## pyrite-type palladium pernitride, (110) slab
r²SCAN results
specific surface energy: 0.36 J m⁻²

## YZr2N3 (P-3m1, no. 164), (10-12) slab
r²SCAN results
specific surface energy: 1.45 J m⁻²

## PaIr3 (Pm-3m), (211) surface
r²SCAN results
specific surface energy: 2.62 J m⁻²

## B2 YRh (Pm-3m), (221) surface
r²SCAN results
specific surface energy: 1.52 J m⁻²

## HgCdO2 (C2/m, no. 12), (11-1) slab
r²SCAN+rVV10 results
specific surface energy: 0.63 J m⁻²

## TbMn6Ge6 (P6/mmm, no. 191), (20-21) slab
r²SCAN results
specific surface energy: 1.40 J m⁻²

## CaPdAlSi2 (I-4m2, no. 119), (103) slab
r²SCAN results
specific surface energy: 1.06 J m⁻²

## yttrium oxyorthogermanate (C2/c, no. 15), (110) slab
r²SCAN results
specific surface energy: 1.10 J m⁻²

## HfTi3N (Pm), (20-1) surface
r²SCAN results
specific surface energy: 2.31 J m⁻²

## Y6IrS5 (C2/m, no. 12), (10-1) slab
r²SCAN results
specific surface energy: 0.81 J m⁻²

## CsSmCdTe3 (Cmcm, no. 63), (130) slab
r²SCAN results
specific surface energy: 0.27 J m⁻²

## Sc6TeSe2 (P21/c), (10-4) surface
r²SCAN results
specific surface energy: 0.78 J m⁻²

## CaMn(CO3)2 (R-3), (10-14) surface
r²SCAN+U results
specific surface energy: 0.51 J m⁻²

## Li5NbO5 (P-1), (011) surface
r²SCAN results
specific surface energy: 0.60 J m⁻²

## YGa3N4 (Cm), (31-3) surface
r²SCAN results
specific surface energy: 1.17 J m⁻²

## Ag3Pb2Cl7 (Cm), (20-1) surface
r²SCAN+rVV10 results
specific surface energy: 0.36 J m⁻²

## strontium zirconate (Pnma, no. 62), (001) slab
r²SCAN results
specific surface energy: 1.31 J m⁻²

## Ba4Bi2O (I4mm, no. 107), (001) slab
r²SCAN results
specific surface energy: 0.34 J m⁻²

## Y4BS3 (Pm-3m, no. 221), (100) slab
r²SCAN results
specific surface energy: 0.77 J m⁻²

## PdTe5 (P-3m1, no. 164), (10-10) slab
r²SCAN results
specific surface energy: 0.22 J m⁻²

## SnNbO4 (Cm, no. 8), (100) slab
r²SCAN results
remark: perhaps lowered by a distortion
specific surface energy: 0.67 J m⁻²

## Ti3Zn2Al2 (Cmmm), (170) surface
r²SCAN results
specific surface energy: 1.71 J m⁻²

## LaCrSe3 (Pnma), (001) surface
r²SCAN+rVV10 results
specific surface energy: 0.89 J m⁻²

## Ta3W (Immm, no. 71), (114) slab
r²SCAN results
specific surface energy: 3.14 J m⁻²

## AlGeP (P3m1, no. 156), (01-13) slab
r²SCAN results
remark: may be polar
specific surface energy: 1.13 J m⁻²

## PtTeCl2 (P-1), (110) surface
r²SCAN+rVV10 results
specific surface energy: 0.27 J m⁻²

## Ti3GeO8 (P2/m, no. 10), (201) slab
r²SCAN results
specific surface energy: 0.71 J m⁻²

## Nb3Bi (Pm-3n), (321) surface
r²SCAN results
specific surface energy: 1.89 J m⁻²

## HoMgSn (I4/mmm), (112) surface
r²SCAN results
specific surface energy: 0.94 J m⁻²

## Cu2HgGeTe2Se2 (C2, no. 5), (11-1) slab
r²SCAN results
specific surface energy: 0.38 J m⁻²

## Mn6Rh6Ga3Ge (R-3m), (0001) surface
r²SCAN results
specific surface energy: 1.59 J m⁻²

## Sc2Cu5Ga3 (Cmc21), (130) surface
r²SCAN results
specific surface energy: 1.60 J m⁻²